Crystal	System	Theory	Remark	min. Zr-O bond distance [angstrom]	Maximum Zr–O bond length [angstrom]
monoclinic ZrO2(-111) hydroxylated to 4.5 bridged OH groups/nm²	surface Zr atom (bonded to 6 O; 1.8 Å below the adsorbate-free surface's top heavy atom) beside reacted HfCp(NMe2)3 (turned into C11H24HfN3 (with H from the slab, on O)), adsorption density 0.75 nm⁻²	r2SCAN+rVV10	other products may be lower	2.09	2.14